With PET-OMat-S (machine-learned potential), we obtain for Ta3CrRu4 (Im-3m, No. 229) (lattice parameters set to V3CrRu4 values) a lowest zone-centre optic mode frequency (negative when imaginary) of 25.83 cm⁻¹.

Calculations on In4P3Sb (Amm2, No. 38) ((100) in-plane biaxial strain of +1.5%) with DFT-r2SCAN yield a calculated energy band gap of 0.00 eV.